Formula & Space group & Theory & Result & measured \\
\hline
MgPdF6 & Pn-3 & LDA & density ρ 4.20 g/cm^3; energy above the convex hull of competing phases 18 meV per atom & MgPdF6 (LiSbF6 type, R-3): density 4.21 g/cm³ (X-ray) \\
Cr2O4F & P4/n & r2SCAN & density ρ 3.83 g/cm^3; energy above the convex hull of competing phases 17 meV per atom; atomisation energy per atom 4.91 eV per atom & - \\
CuBe7B2 & P4mm & r2SCAN & density ρ 2.99 g/cm^3; energy above the convex hull of competing phases 32 meV per atom; atomisation energy per atom 4.33 eV per atom; DOS(E_F) 0.09 per eV per atom & - \\
NaCl-type yttrium monotelluride & - & r2SCAN+rVV10 & density ρ 6.22 g/cm^3; energy above the convex hull of competing phases 35 meV per atom; atomisation energy per atom 4.97 eV per atom; DOS(E_F) 0.56 per eV per atom & - \\